DFT results

Crystal  Space group  Case  Functional  Calculated bandgap energy [eV]
MoTiH  #8  biaxially strained by -0.8% in the (100) plane  PBE  0.00